DFT results

* P-4m2 InAlP₂ with 6.8×10²⁰ Mg atoms/cm³ occupying 6.25% of the In positions, ordered alloy, neutral dopants in a periodic supercell, undoped r2SCAN lattice parameters, without SOC: HSE06 on r2SCAN geometries (remark: not checked against measurements) Fermi energy measured down from the top of the valence band in the dopant-free host with as many holes and a uniform neutralizing background 0.233 eV
* Al2SbAs in P-4m2, interstitial Ta, an ordered alloy: r2SCAN+rVV10 with HSE06 band edges (remark: a lower state may be missing; such peaks were too low in GaN) luminescence band maximum for radiative capture of a hole by the defect with charge +1 0.63 eV
* amorphous gallium-zinc oxide (1:5 Ga:Zn), Zn atom (bonded to 5 O; to 4 O without the defect; 2.64 Å from the defect) at interstitial H (charge -1; as a hydroxyl; nearest metals Zn at 2.3 Å, Zn at 2.4 Å, Zn at 2.6 Å, Ga at 2.6 Å and Zn at 2.6 Å): r²SCAN (remark: not checked against measurements; a learned potential made the glass; metals trap two of the electrons, and in HSE06 such forms are almost never as stable as charge +1; includes a lasting rearrangement of the glass; without the cell's charged background, about 0.2 eV higher per unit of positive charge; with the core hole its sign may differ) initial-state Zn 1s binding energy relative to the average for zinc in the defect-free film -0.31 eV, defect-induced initial-state shift in the Zn 1s binding energy of the same atom -0.83 eV
* Mo(C₆H₆)₂* on NH-precovered Mo(321), 10.8 NH nm⁻², slab area 1.67 × 10⁻¹⁴ cm² per cell: rev-vdW-DF2 (remark: this method missed its lab check on clean surfaces; an adsorbed state may be short-lived; it may split as it lands; an adsorbate's ring lies on the surface, and has nearly left its metal; it binds differently on the clean surface) adsorption energy relative to that on the clean surface (positive = destabilized) 4.73 eV